Formula, Symmetry, Functional, Result
Hf2NiAl8, P4/mmm, r2SCAN meta-GGA, mean Bader basin volume V_Bader of Hf 16.7 Å³; mean Bader basin volume V_Bader of Ni 28.2 Å³; mean Bader basin volume V_Bader of Al 14.6 Å³
Ba2Mn3Sb2O2, I4/mmm, r2SCAN meta-GGA, size of the spin moment per manganese atom with spin-orbit interaction included 4.09 μB
AgZnGa2, P4/mmm, r2SCAN meta-GGA, product of resistivity and electron mean free path along the least favourable axis 8.40 ×10⁻¹⁶ Ω m²
Ti3Al3C5, P6_3/mmc, r2SCAN meta-GGA, K0 213 GPa
Rb2LiUS4, P2/m, r²SCAN+rVV10, S 3p-band center vs. VBM (occupied states) -1.74 eV
TbH2Br, R-3m, r²SCAN+rVV10 shifted to the HSE06 gap, ordinary refractive index at 589 nm 2.49; c-axis refractive index at 589 nm 2.24
Sr2RhPtGa4, Amm2, r2SCAN meta-GGA, shear modulus G 28.2 GPa; tensile modulus 73.5 GPa; Poisson ratio 0.30; crystal density 7.26 g cm⁻³; incompressibility K 59.6 GPa; A^U 1.1
Sn3TeSe3, P2_1/m, HSE06 hybrid DFT, calculated band gap with SOC 0.00 eV
LaZn2Ga4, Cmmm, r2SCAN meta-GGA, absolute value of the nuclear quadrupole coupling constant of zinc 6.38 MHz; highest-frequency Zn NQR line 1.90 MHz
Ba3Fe2PtO9, P6_3mc, r²SCAN+U, average volume per atom 13.2 Å³/atom
Mg2UO2(PO4)2, C2/m, r2SCAN meta-GGA, energy separation between the two highest valence bands 0.01 eV
Rb5CuP2, P6_3/mmc, r²SCAN+rVV10 shifted to the HSE06 gap, calculated absorption edge offset above Eg 0.67 eV; direct absorption edge (α = 10 μm⁻¹) 2.03 eV; absorption coefficient at 589 nm from direct transitions 16 per μm; limiting efficiency of a 0.5-micrometre-thick solar cell based on the direct absorption spectrum 15.4 %